Simulation summary

* wurtzite GaN [P63mc], Ca on Ga's site next to Sc on Ga's site, charge -1, atom: Sc with 4 N at 2.00 to 2.09 Å, part of the defect: r2SCAN ΔSCF (remark: such values missed their lab check, which had only other elements) Sc 2p BE shift referenced to the scandium-on-gallium defect with charge 0 -0.65 eV, Sc 2p initial-state CLS vs. Sc_Ga (q = 0) -0.65 eV, final-state screening term in ΔE_B(Sc 2p) relative to Sc_Ga(q = 0) 0.00 eV